crystal, space group, system, functional, remark, result
Mn2InGe, I4mm, -, r2SCAN, -, cell volume per atom 17.9 Å³ per atom
S3Se2TeTi3, No. 146, +2.4% uniaxial deformation along [0001], r²SCAN+D3(BJ), -, lattice parameter a 6.056 Å; c-axis lattice parameter 18.66 Å; theoretical density 4.414 g/cm^3; nearest-neighbor distance averaged over all atoms 2.476 Å; shortest Ti–neighbor distance in the first coordination shell 2.395 Å; distance from Ti to its farthest first-shell neighbor 2.775 Å
AlB2GaN4, No. 160, -1% (0001) biaxial strain, PBEsol, without LO-TO splitting, highest optical phonon frequency at Γ 1153 cm-1
CdSe2Zn, No. 160, -1% (0001) biaxial strain, r2SCAN, -, lattice parameter a 4.117 Å; c-axis lattice parameter 20.76 Å; theoretical density 5.487 g/cm^3; nearest-neighbor distance averaged over all atoms 2.497 Å; shortest Se–neighbor distance in the first coordination shell 2.440 Å; distance from Se to its farthest first-shell neighbor 2.641 Å
InNi6Sn, No. 187, -, r2SCAN, -, density of states within about 0.2 eV of the Fermi energy 1.033 states/eV per atom
GaNY3, No. 221, -, PBEsol, -, cell volume per atom 20.7 Å³ per atom
AlMnNiRu, No. 216, +2.25% uniaxial deformation along [001], WC, -, net magnetic moment μ 0.99 Bohr magnetons per atom
CuPt3, No. 47, -, r²SCAN-L, -, ΔHf -0.06 eV atom⁻¹